First-principles data

formula; symmetry; case; theory; remark; result
polar Pca2₁ phase of HfO₂ with 12.5 cat.% In and 12.5 cat.% Nb; -; σ = 0, Hf₂₄In₄Nb₄O₆₄ SQS (one configuration), homogeneous P reversal through Pbcm, O anions traversing the metal planes; HSE06 on r²SCAN+rVV10 geometries; -; computed band gap (at the transition state) 4.6 eV
oxygen vacancy in amorphous In–Ga–Zn–O (In:Ga:Zn = 1:3:2); -; 168-atom model no. 4; r²SCAN + transition-state theory; "a learned potential made the glass; not checked against measurements; corrected for the glass's own relaxation"; "log10 of the defect's diffusivity in cm²/s (charge +2, at 100 °C) -19.0; log10 of the defect's diffusivity in cm²/s (charge +2, at 200 °C) -15.3; log10 of the defect's diffusivity in cm²/s (charge +2, at 300 °C) -12.8; log10 of the defect's diffusivity in cm²/s (charge +2, at 400 °C) -11.1"
cleavage of the W–O bond by aqueous Cl⁻ in the WO₂(OH)-OWO₂OH cluster model of WO₃; -; plus 3 explicit H2O, etchant conc. 1 M, route beginning with attachment of the incoming group to the metal; ωB97M-V/C-PCM//B3LYP-D4; "this method missed its lab check; includes the metal's uptake of water; the metal may hold too few waters; forms with a further bridge, which can be much lower, were left out"; "Gibbs energy of the reactant complex relative to the separated reactants (25 °C) -19.2 kJ/mol; Gibbs energy of the first transition state relative to the separated reactants (W-Cl forms, 25 °C) -13.7 kJ/mol; Gibbs energy of the first intermediate relative to the separated reactants (with the bond whole and a new group other than water on the metal, 25 °C) -64.3 kJ/mol; Gibbs energy of the second transition state relative to the separated reactants (H transfer, 25 °C) -18.3 kJ/mol; Gibbs energy of the second intermediate relative to the separated reactants (with the bond whole and a new group other than water on the metal, 25 °C) -26.0 kJ/mol; Gibbs energy of the third transition state relative to the separated reactants (W-O breaks, 25 °C) -10.0 kJ/mol"
aqueous cleavage of the Si-N bond of Si(OH)2-NH in the ring Si(OH)2NH(SiH2NH)3 (a cluster model of silicon nitride) by F⁻; -; extra explicit waters: 3, etchant: 1 M, mechanism: associative; ωB97M-V/SMD//B3LYP-D4; "this method missed its lab check; ωB97M-V's Si-N barriers are far below those from measured etch rates"; "gas-phase electronic part of the Gibbs energy barrier at 25 °C -81.0 kJ/mol; continuum solvation part of the Gibbs energy barrier at 25 °C 77.6 kJ/mol; zero-point part of the Gibbs energy barrier at 25 °C 11.9 kJ/mol; thermal enthalpy part of the Gibbs energy barrier at 25 °C -8.4 kJ/mol; entropic (-TΔS) part of the Gibbs energy barrier at 25 °C 75.1 kJ/mol"
gas-phase reaction Hf(N(CH3)2)3Cp + cyclo[CH2SiH2CH2SiH2] → Hf(CH2SiH2CH2SiH2N(CH3)2)(N(CH3)2)2Cp; -; "second reactant: a molecular model of a carbosilane ring of two Si; surface modeled: a low-k organosilicate"; r²SCAN-D4//ωB97X-D3(BJ); "not checked against measurements; another of the model's groups binds in the highest saddle, which may lie too low"; activation enthalpy at 298 K (from separated reactants, singlet path) 53.4 kJ/mol
silyl-transfer reaction InCl₃ + SiH₂Cl₂ → In(SiHCl₂)Cl₂ + HCl in the gas phase; -; -; CCSD(T)//ωB97X-D3(BJ); "not checked against measurements; its basis overbinds saddles with such heavy atoms, so the barrier is probably too low"; activation enthalpy at 298 K (from separated reactants, singlet path) 154.6 kJ/mol
Si-substituted ZrO₂ in the antipolar orthorhombic Pbca structure (3.12% of cation sites) with uncompensated vacancies on 1.56% of the O sublattice; -; 0 GPa, Zr₃₁SiO₆₃ quasirandom supercell, single configuration; r²SCAN+rVV10; -; "effective coordination number of Si 2.9; mean bond length of Si 1.769 Å; effective coordination number of Zr 6.7; mean bond length of Zr 2.146 Å; effective coordination number of O 3.3; mean bond length of O 2.132 Å"
dimer-reconstructed Si(100)-(2×1) surface with each dimer atom capped by one H; -; "etch step (*Ge)2(*SiH)SiF + HF(g) → (*Ge)(*SiH)SiF2 + *GeH (HF breaking the Si-Ge back bond; Ge in place of two of the site's Si neighbours), 1.18 nm² slab cell"; transition-state theory on HSE06-D3(BJ)//r²SCAN+rVV10; r2SCAN+rVV10 missed its lab check on barriers; "log10 of the rate of crossing the barrier in s⁻¹ (from the gas at 1 Torr, per free site, 25 °C) -18.2; log10 of the rate of crossing the barrier in s⁻¹ (from the gas at 1 Torr, per free site, 250 °C) -9.1; log10 of the rate of crossing the barrier in s⁻¹ (from the gas at 1 Torr, per free site, 600 °C) -4.2; log10 of the rate constant of crossing the barrier in s⁻¹ (from the adsorbed state, 25 °C) -13.4; log10 of the rate constant of crossing the barrier in s⁻¹ (from the adsorbed state, 250 °C) -2.4; log10 of the rate constant of crossing the barrier in s⁻¹ (from the adsorbed state, 600 °C) 3.4"
ordered In₀.₁₂₅Al₀.₈₇₅N; Cm; tungsten at the aluminum position, chemically ordered alloy, 4b site, 4 N neighbors, mean bond length 1.90 Å; DD-RSH-CAM; "spin-orbit coupling matters here, and is left out; less sure for a partly filled d or f shell"; "transition level above valence band (+3/+2) 1.99 eV; transition level below conduction band (+3/+2) 3.23 eV; transition level above valence band (+2/+1) 2.60 eV; transition level below conduction band (+2/+1) 2.63 eV; transition level above valence band (+1/0) 4.14 eV; transition level below conduction band (+1/0) 1.09 eV"
ZrCp(NMe2)3 adsorbed on bare monoclinic ZrO2(-111); -; associative (non-dissociative) adsorption at 0.75 nm⁻²; RPBE-D3//r²SCAN+rVV10; not checked against measurements; adsorption energy (negative if bound) -2.06 eV
Al2O3/SiO2 on Si(001); -; mean line of the regular Al atoms inside the amorphous Al2O3 in a stack; HSE06 ΔSCF; one small model of the interface; core-level Al 2p binding energy (from the valence band maximum of Si, calibrated to one measured line) 75.28 eV
wurtzite AlN with La on 16.7% of the cation sites, with the dopants filling adjacent basal planes in turn; -; stress-free, Al40La8N48 cell; HSE06; -; longitudinal sound speed along c at open circuit 8.39 km/s
gaseous InH(NMe2)2⁻; -; doublet, anion of: bis(dimethylamido)hydridoindium; ωB97X-D3(BJ); -; "In-H distance (center to ligand) 1.802 Å; shortest In-N distance (center to ligand) 2.126 Å; longest In-N distance (center to ligand) 2.139 Å; smallest H-In-N angle 106 degrees; largest H-In-N angle 112 degrees; N-In-N angle 99 degrees"
a-InZnO (In:Zn = 1:2); -; "11 non-hydroxyl O atoms (those within 4 Å of the defect) at interstitial H (charge +1; as a hydroxyl; nearest metals Zn at 2.3 Å, In at 2.6 Å, In at 2.8 Å, In at 2.9 Å and Zn at 3.2 Å)"; r²SCAN; "not checked against measurements; a learned potential made the glass; without the cell's charged background, about 0.2 eV higher per unit of positive charge"; mean initial-state O 1s binding-energy shift (relative to the same atoms without the defect) 0.16 eV
amorphous In-Ga-Zn oxide (In:Ga:Zn = 2:2:1); -; "O atom (neighbours Ga at 1.80 Å (which has 5 O), Zn at 1.94 Å (4 O), Zn at 1.95 Å (4 O); H at 2.22 Å; 2.22 Å from the defect) at interstitial H (charge 0; as H on metal; nearest metals Zn at 2.0 Å, Zn at 2.1 Å, Ga at 2.8 Å, Zn at 2.9 Å and Ga at 3.0 Å)"; r²SCAN; "a learned potential made the glass; this form is never the stable one in HSE06"; "net s spin on the atom (in its PAW sphere) 0.005 electrons; net p spin on the atom (in its PAW sphere) 0.099 electrons"
antipolar orthorhombic (Pbca) Hf0.5Zr0.5O2 with Ba on 6.25% of the cation sites and compensating vacancies on 3.12% of the O sites; -; stress-free, one quasi-random Hf15Zr15Ba2O62 cell; PBEsol; not checked against measurements; "shortest edge of the pseudocubic cell 5.006 Å; middle edge of the pseudocubic cell 5.121 Å; longest edge of the pseudocubic cell 5.278 Å"
gas-phase dissociative electron attachment e⁻ + Si(OMe)3(OAc) → Si(OMe)3 + OAc⁻; -; -; PBE0-D3(BJ)//ωB97X-D3(BJ); not checked against measurements; thermochemical threshold energy at 0 K 2.08 eV
short-circuited Pt/PbTiO₃/Pt heterostructure (tetragonal P4mm film, all layers (001)-oriented); -; 13 cation planes thick, ending in TiO2, fcc Pt strained to fit the film, abrupt single-domain model; TASK on r²SCAN+rVV10 geometries; "the same calculation in HSE06 missed its lab check; a band edge is near the Fermi level in r2SCAN+rVV10, so carriers may spill into the film"; "electron barrier (interface that the polarization points away from) 1.02 eV; electron barrier (interface that the polarization points toward) 0.41 eV; hole barrier (interface that the polarization points away from) 1.51 eV; hole barrier (interface that the polarization points toward) 2.12 eV"
isolated neutral N–Co atom pair; -; lowest-energy electronic solution found, interaction potential in units of the bare nucleus–nucleus Coulomb energy; scalar-relativistic r²SCAN; not checked against measurements; "screening function (0.4 Å apart) 0.112; screening function (0.45 Å apart) 0.0905; screening function (0.5 Å apart) 0.0710"
adsorbed H₂O + adsorbed Cl → adsorbed HCl + adsorbed OH on Al-terminated RuAl(100); -; -; harmonic transition-state theory on rev-vdW-DF2; this method missed its lab check on barriers; log10 of the backward rate constant in s⁻¹ (300 °C, per site at unit coverages) 12.4
pristine Au(111); -; ordered monolayer of the thiol C10H5F17S (R-SH → RS* + ½ H2, R = 1H,1H,2H,2H-perfluorodecyl), areal density 3.43 nm⁻², 1-molecule supercell; rev-vdW-DF2; "this kind of calculation missed its lab check; without the metal adatoms that real thiolates bind; without the herringbone reconstruction"; monolayer thickness (from the uncoated surface's top atom to the molecules', not counting H) 13.7 Å
gaseous TaCl4(OiPr); -; name: tetrachloro(isopropoxo)tantalum; ωB97M-V//ωB97X-D3(BJ); not checked against measurements; "vertical ionization energy 10.79 eV; adiabatic ionization energy 9.64 eV; vertical electron affinity 1.90 eV; adiabatic electron affinity 2.23 eV; anion vertical detachment energy 2.55 eV"
bare AlN (10-10) substrate; -; "surface Al atom (bonded to 3 N, and to Cl of the adsorbate; level with the adsorbate-free surface's top heavy atom) beside reacted SiH2Cl2 (split into ClH2Si (on Al and N) and Cl (on Al)), at a coverage of 1.08/nm²"; r²SCAN on r²SCAN+rVV10 geometries; other products may be lower; "Bader charge of Al (ground state) 2.41 e; Bader charge of Al (with the core hole, counting its charge) 2.67 e"
dissociation of adsorbed (CH₃)₃CNH into (CH₃)₃CN* and H* on Si-terminated t-WSi₂(112) (tetragonal); -; -; harmonic transition-state theory on RPBE//rev-vdW-DF2; -; "log10 of the forward rate constant in s⁻¹ (200 °C) -6.6; log10 of the forward rate constant in s⁻¹ (300 °C) -3.3; log10 of the forward rate constant in s⁻¹ (400 °C) -1.0; log10 of the backward rate constant in s⁻¹ (300 °C, per site at unit coverages) 0.1"